According to r²SCAN, WYO4 (Cmmm, No. 65) (-2% biaxial strain in the (001) plane) has a computed band gap of 0.00 eV.

According to PBEsol, YFe2GeSi (I4mm) has an electronic DOS in a window of about ±0.2 eV centered on the Fermi energy of 0.970 states/eV per atom, a degree of spin polarisation around EF of -21.00 % and a largest local magnetic moment (spin contribution) of 0.186 μ_B.

According to PET-MAD-S 1.6 (machine-learned potential), MgZn4Se3Te2 (Cm) (+2% biaxial strain in the (001) plane) has a total energy per atom referenced to zero strain of 4.747 meV/atom and an average in-plane stress (tensile positive) of 1.498 GPa.

At the PET-OMAD-S (machine-learned potential) level, Ba3PtN (Pm-3m) shows a Hill shear modulus of 15.65 GPa, a modulus of elasticity (Hill average) of 41.19 GPa, a C11 of 71.93 GPa, a C12 of 20.08 GPa, a C44 of 11.02 GPa and a Poisson's ratio (Hill) of 0.316.

According to HSE06, ZrSn2S4Te2 (P3m1, No. 156) (remark: doubtful: it includes the strain energy of another functional's geometry) has a formation energy from the elements of -0.62 eV atom⁻¹.

At the r²SCAN level, PdGe2 (Pnnm) shows an electrical resistivity at 300 K of 20.0 uOhm cm.

According to r²SCAN, Cd2MnS3 (P63mc) (+1% biaxial strain in the (11-20) plane) (remark: not the ground state; without LO-TO splitting) has a highest-frequency Γ mode without LO–TO splitting of 321 cm^-1.

According to r2SCANh, Ca2SiSe2S2 (Cc, No. 9) has a computed band gap of 3.84 eV.

At the PBEsol level, Sn3Ge8Pb (P3m1, No. 156) (-0.75% biaxial strain in the (11-20) plane) shows a mean atomic volume of 26.9 Å3/atom.

At the r²SCAN level, NaTlSe2S (Cm) (remark: doubtful) shows a mean electronic dielectric constant ε∞ of 7.441 and a n∞ (orientational average) of 2.728.

At the AM05 level, Ga3InAu4Hf4 (P-43m, No. 215) (at 3 GPa) shows a computed band gap of 0.51 eV.

According to rigid-ion Morse (force field), Zn2BaO3 (Immm, No. 71) (remark: doubtful: it relaxed to a cell whose proportions differ from the given one's by over 8%; without LO-TO splitting) has a highest-frequency Γ mode without LO–TO splitting of 644 cm^-1.

At the r²SCAN level, MgPd2Ag (Fm-3m) shows a mean atomic volume of 15.8 Å3/atom.

At the r2SCAN+SOC level, SnAg2Cl6 (R-3, No. 148) shows a me* of 0.78 m_0.

At the PBEsol level, 10H-zinc sulfide (+1.5% biaxial strain in the (11-20) plane, other dimensions held) shows a static dielectric constant κ of 9.3. When unstrained ZnS (phase not stated) is measured, the static permittivity is 8.7 (polycrystal, 298 K, DC).

At the r²SCAN level, AlInNa2S4 (I-4, No. 82) shows a crystallographic density Dx of 2.683 g/cc, a mean NN distance of 2.414 Å, a cell length a of 6.378 Å, a lattice parameter c of 9.614 Å and a mean separation ⟨d⟩ between sulfur and its 4 closest neighbors of 2.570 Å.

According to r²SCAN, HgNaI3 (C2/m, No. 12) has a mean atomic volume of 40.6 Å3/atom.

According to PBEsol, MoRhAl (I4mm) has an electronic DOS in a window of about ±0.2 eV centered on the Fermi energy of 0.622 states/eV per atom, an average electron speed at the Fermi level of 2.934 10⁵ m/s, a Hill shear modulus of 119.4 GPa, a modulus of elasticity (Hill average) of 304.8 GPa, a direction-averaged Drude plasma frequency of 3.641 eV and a ħω_p,ab of 4.044 eV.

At the PBEsol level, RuNbK2O6 (P4/mmm, No. 123) shows a total magnetic moment per atom of 0.05 μB/atom.

According to PET-MAD-S 1.6 (machine-learned potential), RhAgRb2H6 (P-3m1, No. 164) has a C44 of 6.99 GPa and a Poisson's ratio (Hill) of 0.261.

At the optB88-vdW level, Fe2RuIrSr2Ge4 (C222, No. 21) shows an electronic DOS in a window of about ±0.2 eV centered on the Fermi energy of 0.774 states/eV per atom, a degree of spin polarisation around EF of -56.91 % and a largest local magnetic moment (spin contribution) of 1.385 μ_B.

At the PBE0 level, Sn2MgS2Se (I4/mmm, No. 139) (on the lattice of MgPb2S2Se) shows a strong-absorption onset (α = 10 μm⁻¹) of 2.207 eV, a R at 589 nm of 36.10 %, a refractive index at a wavelength of 589 nm of 3.997, a 589 nm extinction coefficient of 0.224, a refractive index at a wavelength of 193 nm of 1.460 and a 193 nm extinction coefficient of 1.855.

According to PET-OMAD-S (machine-learned potential), AgZrZn2 (Amm2) (remark: without LO-TO splitting) has a highest-frequency Γ mode without LO–TO splitting of 235 cm^-1.

At the r²SCAN level, Ga2In2BAs5 (I-4m2, No. 119) (+4.5% uniaxial strain along [110], other dimensions held) (remark: without LO-TO splitting) shows a highest-frequency Γ mode without LO–TO splitting of 518 cm^-1.